Simulation summary

O8 Pb3 Sr1 Ti1 V1 (Amm2) by DFT-PBEsol -> total magnetic moment per atom 0.06 μB/atom
Cu1 Sc1 Se2 (11-20) (P3m1), 3.9 Å slab by MACE-MPA-0 (machine-learned potential) -> E_surf 0.33 J/m²
In2 N1 P1 (Cm), O_P (site 3 of 3), 1-in-9 replacement by DFT-PBEsol -> calculated energy gap between occupied and unoccupied states 0.000 eV
Mo7 W5 (P2/m), V_W⁰ (site 3 of 4), W-rich case, periodic cell with 24 atoms by MACE-MPA-0 (machine-learned potential) -> formation energy E_f 3.22 eV